Calculated properties

At the r2SCAN with spin–orbit coupling + Boltzmann transport with a constant mean free path level, Sr2PbGe2 (space group Cmmm) (r2SCAN structure, axes a < c < b) (remark: not checked against measurements) shows a transverse orbital magnetoresistance Δρ/ρ at Bλ = 100 T nm (averaged over three axes) of 1.4 %, a transverse orbital magnetoresistance Δρ/ρ at Bλ = 1000 T nm (averaged over three axes) of 41 %, a three-axis-averaged longitudinal orbital magnetoresistance at Bλ = 100 T·nm of 0.19 % and a three-axis-averaged longitudinal orbital magnetoresistance at Bλ = 1000 T·nm of 5.6 %. According to r2SCAN with spin–orbit coupling + Boltzmann transport with a constant mean free path, α-WB (r2SCAN-relaxed structure) (remark: not checked against measurements) has a transverse orbital magnetoresistance Δρ/ρ at Bλ = 100 T nm (averaged over three axes) of 0.84 %, a transverse orbital magnetoresistance Δρ/ρ at Bλ = 1000 T nm (averaged over three axes) of 33 %, a three-axis-averaged longitudinal orbital magnetoresistance at Bλ = 100 T·nm of 0.54 % and a three-axis-averaged longitudinal orbital magnetoresistance at Bλ = 1000 T·nm of 17 %. At the LAK + Boltzmann transport with a constant mean free path level, Lu2Pd2In (space group P4/mbm) (r2SCAN-relaxed structure) (remark: not checked against measurements) shows a transverse orbital magnetoresistance Δρ/ρ at Bλ = 100 T nm (averaged over three axes) of 3.4 %, a transverse orbital magnetoresistance Δρ/ρ at Bλ = 1000 T nm (averaged over three axes) of 62 %, a three-axis-averaged longitudinal orbital magnetoresistance at Bλ = 100 T·nm of 1.1 % and a three-axis-averaged longitudinal orbital magnetoresistance at Bλ = 1000 T·nm of 13 %. At the PBEsol + Boltzmann transport with a constant mean free path level, Lu5Pb3 (space group P63/mcm) (r2SCAN structure) (remark: not checked against measurements) shows a transverse orbital magnetoresistance Δρ/ρ at Bλ = 100 T nm (averaged over three axes) of 3.0 %, a transverse orbital magnetoresistance Δρ/ρ at Bλ = 1000 T nm (averaged over three axes) of 60 %, a three-axis-averaged longitudinal orbital magnetoresistance at Bλ = 100 T·nm of 1.3 % and a three-axis-averaged longitudinal orbital magnetoresistance at Bλ = 1000 T·nm of 20 %. According to PBEsol + Boltzmann transport with a constant mean free path, Pd3Tl2S2 (space group R-3m) (r2SCAN-relaxed structure) (remark: not checked against measurements) has a transverse orbital magnetoresistance Δρ/ρ at Bλ = 100 T nm (averaged over three axes) of 3.0 %, a transverse orbital magnetoresistance Δρ/ρ at Bλ = 1000 T nm (averaged over three axes) of 90 %, a three-axis-averaged longitudinal orbital magnetoresistance at Bλ = 100 T·nm of 1.8 % and a three-axis-averaged longitudinal orbital magnetoresistance at Bλ = 1000 T·nm of 45 %. At the PBEsol + Boltzmann transport with a constant mean free path level, LiLaSn2 (space group Cmcm) (r2SCAN cell and atomic positions, with b > a > c) (remark: not checked against measurements) shows a transverse orbital magnetoresistance Δρ/ρ at Bλ = 100 T nm (averaged over three axes) of 4.2 %, a transverse orbital magnetoresistance Δρ/ρ at Bλ = 1000 T nm (averaged over three axes) of 87 %, a three-axis-averaged longitudinal orbital magnetoresistance at Bλ = 100 T·nm of 3.3 % and a three-axis-averaged longitudinal orbital magnetoresistance at Bλ = 1000 T·nm of 45 %. At the HSE06 + Boltzmann transport with a constant mean free path level, WC-type NbN (space group P-6m2) (r2SCAN structure) (remark: not checked against measurements; its Fermi surface is small, so slight doping could change this greatly) shows a transverse orbital magnetoresistance Δρ/ρ at Bλ = 100 T nm (averaged over three axes) of 1.6 %, a transverse orbital magnetoresistance Δρ/ρ at Bλ = 1000 T nm (averaged over three axes) of 130 %, a three-axis-averaged longitudinal orbital magnetoresistance at Bλ = 100 T·nm of 0.024 % and a three-axis-averaged longitudinal orbital magnetoresistance at Bλ = 1000 T·nm of 0.52 %. At the r2SCAN with spin–orbit coupling + Boltzmann transport with a constant mean free path level, Hf2Si (space group I4/mcm) (r2SCAN structure) (remark: not checked against measurements) shows a transverse orbital magnetoresistance Δρ/ρ at Bλ = 100 T nm (averaged over three axes) of 2.2 %, a transverse orbital magnetoresistance Δρ/ρ at Bλ = 1000 T nm (averaged over three axes) of 63 %, a three-axis-averaged longitudinal orbital magnetoresistance at Bλ = 100 T·nm of 0.83 % and a three-axis-averaged longitudinal orbital magnetoresistance at Bλ = 1000 T·nm of 15 %. At the HSE06 + Boltzmann transport with a constant mean free path level, Ir2Al9 (space group P21/c) (r²SCAN geometry, a < b < c setting) (remark: not checked against measurements) shows a transverse orbital magnetoresistance Δρ/ρ at Bλ = 100 T nm (averaged over three axes) of 2.0 %, a transverse orbital magnetoresistance Δρ/ρ at Bλ = 1000 T nm (averaged over three axes) of 51 %, a three-axis-averaged longitudinal orbital magnetoresistance at Bλ = 100 T·nm of 1.0 % and a three-axis-averaged longitudinal orbital magnetoresistance at Bλ = 1000 T·nm of 23 %. At the PBEsol + Boltzmann transport with a constant mean free path level, Nb5Ga13 (space group Cmmm) (r2SCAN cell and atomic positions, with b > a > c) (remark: not checked against measurements) shows a transverse orbital magnetoresistance Δρ/ρ at Bλ = 100 T nm (averaged over three axes) of 3.9 %, a transverse orbital magnetoresistance Δρ/ρ at Bλ = 1000 T nm (averaged over three axes) of 96 %, a three-axis-averaged longitudinal orbital magnetoresistance at Bλ = 100 T·nm of 1.2 % and a three-axis-averaged longitudinal orbital magnetoresistance at Bλ = 1000 T·nm of 17 %. At the HSE06 + Boltzmann transport with a constant mean free path level, Cu3Al (space group Pmmn) (r2SCAN structure, axes a < c < b) (remark: not checked against measurements) shows a transverse orbital magnetoresistance Δρ/ρ at Bλ = 100 T nm (averaged over three axes) of 1.9 %, a transverse orbital magnetoresistance Δρ/ρ at Bλ = 1000 T nm (averaged over three axes) of 37 %, a three-axis-averaged longitudinal orbital magnetoresistance at Bλ = 100 T·nm of 0.91 % and a three-axis-averaged longitudinal orbital magnetoresistance at Bλ = 1000 T·nm of 16 %. At the r2SCAN with spin–orbit coupling + Boltzmann transport with a constant mean free path level, WRh3 (space group P63/mmc) (r2SCAN-relaxed structure) (remark: not checked against measurements) shows a transverse orbital magnetoresistance Δρ/ρ at Bλ = 100 T nm (averaged over three axes) of 1.2 %, a transverse orbital magnetoresistance Δρ/ρ at Bλ = 1000 T nm (averaged over three axes) of 36 %, a three-axis-averaged longitudinal orbital magnetoresistance at Bλ = 100 T·nm of 0.30 % and a three-axis-averaged longitudinal orbital magnetoresistance at Bλ = 1000 T·nm of 7.1 %.